rVV10 run on trigonal Hf3PtSe8 (P-3m1), neutral platinum-site vacancy (V_{Pt}), 48-atom cell finished: electronic density of states near the Fermi level (within about 0.4 eV) = 0.294 states/eV per atom
HSE06+D3(BJ) run on Hf5Se9Te (P3m1) finished: electronic density of states near the Fermi level (within about 0.4 eV) = 0.118 states/eV per atom
HSE03 run on Fe2P-type Pt2Ge, substitutional palladium impurity at the platinum site (Pd_{Pt}) (10-fold site), 16.7% Pd (remark: doubtful) finished: electronic density of states near the Fermi level (within about 0.4 eV) = 0.213 states/eV per atom
DFT-HSE06 run on hexagonal MoIr3 (P63/mmc) finished: electronic density of states near the Fermi level (within about 0.4 eV) = 0.505 states/eV per atom
rMS-RPBEl run on cubic Fe5Al8 (I-43m), substitutional titanium impurity at the iron site (Ti_{Fe}) (12-fold site), 1 in 10 finished: electronic density of states near the Fermi level (within about 0.4 eV) = 0.482 states/eV per atom, spin polarization ratio near the Fermi energy = -22.12 %, net μ_spin per cell = 16.61 μB, maximum local spin moment = 2.300 μB
DFT-PBEsol run on orthorhombic Mg8Pd2Sn3 (Cmmm) finished: electronic density of states near the Fermi level (within about 0.4 eV) = 0.326 states/eV per atom
DFT-HSE06 run on monoclinic Ni3Al8 (C2/m) finished: electronic density of states near the Fermi level (within about 0.4 eV) = 0.394 states/eV per atom
DFT-r2SCAN run on HfZrSe2Te2 (Pm), neutral Se-on-Te antisite (site 1 of 4), 24-atom cell finished: electronic density of states near the Fermi level (within about 0.4 eV) = 0.144 states/eV per atom